Computed values

Formula  Space group  Method  Remark  Result
Al6TeO12  R-3, rhombohedral  DFT (PBEsol)  without LO-TO splitting  highest optical phonon frequency at Γ 786 1/cm
ScBN2  P-6m2, hexagonal  rev-vdW-DF2  -  ΔE_f 0.21 eV per atom